First-principles data

## glassy InGaZnO4, reaction Zn-O + NH3 → Zn-NH2 + H-O of one molecule with one Zn-O bond, at one 1.97 Å bond picked for a low transition state, with the attacked Zn bonded to 5 O, and the leaving O to 2 Zn, 1 Ga and 1 In at angles of 91°, 104° and 148° to the bond, with the molecule beside it, before it reacts
r2SCAN+rVV10 results
remark: a learned potential made the glass; other bonds change too
net Bader charge of the zinc atom under attack: 1.26 e
net atomic charge of the leaving O from Bader analysis: -1.31 e
partial charge (Bader) on the molecule's N: -1.32 e
Bader effective charge of the H atom that undergoes transfer: 0.51 e

## elementary step CH2CCH* + * → CH2C* + CH* on Al-terminated Ni2Al3(10-11)
harmonic transition-state theory on rev-vdW-DF2 results
remark: this method missed its lab check on barriers; a much lower path may exist
log10 of the rate constant of the forward reaction in s⁻¹ at 200 °C: -7.0
log10 of the rate constant of the forward reaction in s⁻¹ at 300 °C: -3.5
log10 of the rate constant of the forward reaction in s⁻¹ at 400 °C: -1.0
log10 of the backward rate constant in site⁻¹ s⁻¹ at 300 °C and unit coverages: -10.8

## wurtzite-structure GaN containing 25 at.% strontium and 25 at.% silicon relative to total cations, cell relaxed to zero stress, single Ga24Sr12Si12N48 SQS, all units switched together via the layered hexagonal phase
HSE06 on r2SCAN+rVV10 geometries results
calculated energy band gap (at the transition state): 1.57 eV

## In-Ga-Zn oxide (amorphous, 5:1:3 metal atomic ratio), Zn atom (bonded to 4 O; 3.78 Å from the defect) at an O vacancy holding one H (charge -1; as H on metal; the missing O was bonded to 2 In and 2 Zn; nearest metals Zn at 1.7 Å, Zn at 2.0 Å, In at 2.3 Å, In at 2.4 Å and Ga at 3.5 Å)
HSE06 on r2SCAN geometries results
remark: such values missed their lab check; a learned potential made the glass; it may ionize in a larger cell; metals trap two of the electrons, and in HSE06 such forms are almost never as stable as charge +1
QCC C_Q for Zn-67: -35.7 MHz